Computed values

DFT-r2SCAN gives the 197Au Mössbauer parameters of MgAg2Au2 (space group C2/m, No. 12) an electric quadrupole splitting at the gold nucleus of -0.78 mm/s, a main component V_zz of the EFG tensor at Au of -6.67 ×10²¹ V/m² and a η_Q(Au) of 0.81.

DFT-r2SCAN predicts that the 193Ir Mössbauer spectrum of Rh5IrAl6 (space group Cmmm) has an electric quadrupole splitting at the iridium nucleus of -0.19 mm/s.

DFT-HSE06 predicts that 3R-CuFeO2 has a theoretical bandgap energy of 1.9 eV. Experiment gives it a band gap of 1.5 eV (delafossite, indirect, approximate).

r2SCAN with HSE06 band edges predicts that the strontium self-interstitial (Sr_i) in Ruddlesden-Popper Sr2TiO4 (space group I4/mmm, No. 139) (in the growth that favours it most) (remark: further charges may be stable) has a defect formation energy E^f for a mid-gap Fermi level of 0.39 eV.

DFT-r2SCAN predicts that Eu3Y(PO4)4 (space group Cm, No. 8) has a mean Eu Bader volume of 14.3 Å^3, a mean Y Bader volume of 12.0 Å^3, a mean P Bader volume of 2.8 Å^3 and a mean O Bader volume of 14.6 Å^3.

r2SCAN+rVV10 predicts that Sr2NpTe4 (space group Pbam, No. 55) has a main component V_zz of the EFG tensor at Sr of 3.02 ×10²¹ V/m² and a η_Q(Sr) of 0.78.

r2SCAN + SOC gives Bi2Te2S (space group P21/m) (remark: The undoped crystal's own electrons and holes change the coefficient by 10 μV/K or more up to 10¹⁹ per cm³ at 300 K, up to 10²⁰ at 600 K and up to 10²¹ at 900 K, and the second set's often at heavier doping and lower temperature too. Those values, of which some even have their sign reversed, hang on the gap, and on giving electrons and holes the same relaxation time. r2SCAN usually makes a gap too narrow. HSE06 gives these bands a gap of 0.18 eV) a Seebeck coefficient α without doping (second most conductive axis, T = 300 K) of -26 uV/K.

DFT-r2SCAN gives La2AuO4 (space group I4/mmm) a main component V_zz of the EFG tensor at Au of 33.0 ×10²¹ V/m² and a η_Q(Au) of 0.00.

r2SCAN with HSE06 band edges predicts that substitutional chlorine on the oxygen site (Cl_O) in Sr2TiO(PO4)2 (space group Cc, No. 9) (site 4a at 0.0 0.21 0.0, in the growth that favours it most) (remark: further charges may be stable) has a defect formation energy E^f for a mid-gap Fermi level of 0.48 eV.

DFT-r2SCAN gives the 197Au Mössbauer parameters of Sc2IrAu (space group P4/mmm, No. 123) an electric quadrupole splitting at the gold nucleus of 0.02 mm/s.

DFT-r2SCAN predicts that CaIrB (space group Cmce, No. 64) has a main component V_zz of the EFG tensor at Ir of -58.0 ×10²¹ V/m² and a η_Q(Ir) of 0.23.

r2SCAN with HSE06 band edges gives the oxygen self-interstitial (O_i) in NaTa3O8 (space group Ibam, No. 72) (in the growth that favours it most) a formation energy (charge +3, Fermi level at VBM) of 0.10 eV.

r2SCAN+rVV10 predicts that Cs2HgNbBr6 (space group R-3m, No. 166) has a mean Cs Bader volume of 38.3 Å^3, a mean Hg Bader volume of 43.9 Å^3, a mean Nb Bader volume of 13.3 Å^3 and a mean Br Bader volume of 37.2 Å^3.

r2SCAN+U gives Ag2FeF5 (space group Immm, No. 71) a phonon free energy F_ph(298 K) of -9 meV/atom.

DFT-r2SCAN predicts that the 193Ir Mössbauer parameters of BaIr2Sn2 (space group I4/mmm, No. 139) has an electric quadrupole splitting at the iridium nucleus of -0.64 mm/s, a main component V_zz of the EFG tensor at Ir of -4.14 ×10²¹ V/m² and a η_Q(Ir) of 0.00.

r2SCAN+rVV10 gives PaSe4Br6 (space group P-1, No. 2) a volume per atom of 34 Å3/atom.